## a-InGaZnO$_4$ (cooling rate 3 K/ps), O atom (bonded to 2 In and 1 Ga; 3.28 Å from the defect) at interstitial H (charge -1; as a hydroxyl; nearest metals Ga at 2.3 Å, Zn at 2.4 Å, Zn at 2.5 Å, Zn at 2.6 Å and In at 2.6 Å)
LAK on r²SCAN geometries results
remark: such values missed their lab check; a learned potential made the glass; it may ionize in a larger cell; metals trap two of the electrons, and in HSE06 such forms are almost never as stable as charge +1
quadrupole coupling C_Q of ¹⁷O: 2.76 MHz